DFT results

At the DFT (PBEsol) level, ZrRuPdGa in I-4m2 shows a c13 of 161.1 GPa, a c33 of 256.9 GPa, a c44 of 79.42 GPa, a direction-averaged Drude plasma frequency of 4.634 eV, a Drude plasma frequency for light polarized in the basal plane of 1.816 eV and a Drude plasma frequency for light polarized along c of 7.605 eV.
At the HSE06 hybrid DFT level, PbMnY in #194 shows a c13 of 35.19 GPa, a c33 of 92.04 GPa, a c44 of 49.65 GPa, a largest local spin magnetic moment μ_spin of 4.574 Bohr magnetons, an isotropic Poisson ratio (VRH) of 0.225 and a speed of sound (longitudinal, polycrystalline) of 3.753 km s⁻¹.
According to N12, Ag2Hf in #191 has a c13 of 61.79 GPa, a c33 of 224.8 GPa, a c44 of 32.81 GPa, an isotropic Poisson ratio (VRH) of 0.320, a speed of sound (longitudinal, polycrystalline) of 3.912 km s⁻¹ and a S-wave velocity of the polycrystalline material of 2.013 km s⁻¹.
According to DFT (PBEsol), Mg2BaS3 in #164 has a c13 of 41.21 GPa, a c33 of 121.2 GPa, a c44 of 40.58 GPa, an isotropic Poisson ratio (VRH) of 0.271, a speed of sound (longitudinal, polycrystalline) of 5.467 km s⁻¹ and a S-wave velocity of the polycrystalline material of 3.062 km s⁻¹.